Computed values

InGaZnO4 (space group P2/m), Fe on Ga's site, Ga and Zn ordered in rows, charge 0, spin 5/2, about Cs symmetry, nucleus: In with 6 O at 2.15 to 2.21 Å, 3.62 Å from the atom with the most spin, mean of 2 alike; DD-PBE0 on HSE06 geometries; C_Q(¹¹⁵In): 152 MHz; atomic spin population (Voronoi partitioning): 0.002 electrons
bixbyite In2O3 (space group Ia-3), Zn on In's site, charge 0, spin 1/2, on the In site with 6 O at a mean 2.19 Å, about C2 symmetry, nucleus: In with 6 O at 2.12 to 2.24 Å, 4.93 Å from the atom with the most spin, mean of 2 alike; r2SCAN on HSE06 geometries (remark: a lower, rearranged state exists); C_Q(¹¹⁵In): -115 MHz; atomic spin population (Voronoi partitioning): 0.000 electrons